Compound & Space group & Functional & Remark & Volume [Å³/atom] \\
\hline
Ba2SnMnO6 & Fm-3m & DFT-HSE06 & not the ground state & 12.8 \\